First-principles data

Formula & Symmetry & Case & Functional & Result \\
\hline
SrZn2P2 & I4/mmm & - & HISS & CBM effective mass 0.27 m₀ \\
WCoPt2 (1 0 0) & I4/mmm & 5.7-Å-thick slab & HSE03 & theoretical electronic band gap 0.00 eV \\